Y4CAsSe2 in P2/m by r²SCAN -> absorptive part of the interband relative permittivity at 0.5 eV 2.9, absorptive part of the interband relative permittivity at 0.75 eV 2.3, absorptive part of the interband relative permittivity at 1 eV 0.95, absorptive part of the interband relative permittivity at 1.25 eV 0.61, absorptive part of the interband relative permittivity at 1.5 eV 0.63, absorptive part of the interband relative permittivity at 2 eV 4.9
YbNiB4 in Pbam by r²SCAN -> absorptive part of the interband relative permittivity at 0.5 eV 59, absorptive part of the interband relative permittivity at 0.75 eV 49, absorptive part of the interband relative permittivity at 1 eV 32, absorptive part of the interband relative permittivity at 1.25 eV 23, absorptive part of the interband relative permittivity at 1.5 eV 19, absorptive part of the interband relative permittivity at 2 eV 13
ordered Sr0.5Ca0.5Zn2 in F-43m by r²SCAN -> absorptive part of the interband relative permittivity at 0.5 eV 58, absorptive part of the interband relative permittivity at 0.75 eV 41, absorptive part of the interband relative permittivity at 1 eV 34, absorptive part of the interband relative permittivity at 1.25 eV 44, absorptive part of the interband relative permittivity at 1.5 eV 23, absorptive part of the interband relative permittivity at 2 eV 7.1
SrPd4Pt2 in I4/mmm by r²SCAN -> absorptive part of the interband relative permittivity at 0.5 eV 76, absorptive part of the interband relative permittivity at 0.75 eV 34, absorptive part of the interband relative permittivity at 1 eV 28, absorptive part of the interband relative permittivity at 1.25 eV 26, absorptive part of the interband relative permittivity at 1.5 eV 22, absorptive part of the interband relative permittivity at 2 eV 16
Nb2Ge in I4/mmm by r²SCAN -> absorptive part of the interband relative permittivity at 3 eV 16, absorptive part of the interband relative permittivity at 5 eV 9.7
CaIr2Ga2 in P4/nmm by r²SCAN -> absorptive part of the interband relative permittivity at 0.5 eV 59, absorptive part of the interband relative permittivity at 0.75 eV 43, absorptive part of the interband relative permittivity at 1 eV 36, absorptive part of the interband relative permittivity at 1.25 eV 29, absorptive part of the interband relative permittivity at 1.5 eV 27, absorptive part of the interband relative permittivity at 2 eV 22
La3Mg2Sn4 in C2/m by r²SCAN -> absorptive part of the interband relative permittivity at 0.5 eV 29, absorptive part of the interband relative permittivity at 0.75 eV 31, absorptive part of the interband relative permittivity at 1 eV 26, absorptive part of the interband relative permittivity at 1.25 eV 23, absorptive part of the interband relative permittivity at 1.5 eV 19, absorptive part of the interband relative permittivity at 2 eV 20
ZrMnFeP2 in I-4m2 by r²SCAN -> absorptive part of the interband relative permittivity at 0.5 eV 43, absorptive part of the interband relative permittivity at 0.75 eV 49, absorptive part of the interband relative permittivity at 1 eV 24, absorptive part of the interband relative permittivity at 1.25 eV 21, absorptive part of the interband relative permittivity at 1.5 eV 19, absorptive part of the interband relative permittivity at 2 eV 14
TiMoZn4 in F-43m by r²SCAN -> absorptive part of the interband relative permittivity at 3 eV 16, absorptive part of the interband relative permittivity at 5 eV 9.2
Lu3Ge4 in Cmcm by r²SCAN -> absorptive part of the interband relative permittivity at 3 eV 19, absorptive part of the interband relative permittivity at 5 eV 10
PtGe4 in P4/nbm by r²SCAN -> absorptive part of the interband relative permittivity at 3 eV 20, absorptive part of the interband relative permittivity at 5 eV 9.2
CaMg2Cu in P4/nmm by r²SCAN -> absorptive part of the interband relative permittivity at 0.5 eV 100, absorptive part of the interband relative permittivity at 0.75 eV 47, absorptive part of the interband relative permittivity at 1 eV 31, absorptive part of the interband relative permittivity at 1.25 eV 25, absorptive part of the interband relative permittivity at 1.5 eV 15, absorptive part of the interband relative permittivity at 2 eV 9.0